Computed values

polar orthorhombic (Pca21) Hf<sub>0.25</sub>Zr<sub>0.75</sub>O<sub>2</sub> with Ti on 6.25% of the cation sites, stress-free, one quasi-random Zr23Hf7Ti2O64 cell / r²SCAN+rVV10 / Q<sub>Bader</sub>(Ti), mean 2.36 e / Q<sub>Bader</sub>(Zr), mean 2.69 e / Q<sub>Bader</sub>(Hf), mean 2.73 e / Q<sub>Bader</sub>(O), mean -1.34 e
Pbcn-phase Hf<sub>0.75</sub>Zr<sub>0.25</sub>O<sub>2</sub> with Ti substituting 6.25% of the cations, stress-free, one quasi-random Hf23Zr7Ti2O64 cell / r²SCAN+rVV10 / Q<sub>Bader</sub>(Ti), mean 2.38 e / Q<sub>Bader</sub>(Hf), mean 2.74 e / Q<sub>Bader</sub>(Zr), mean 2.71 e / Q<sub>Bader</sub>(O), mean -1.35 e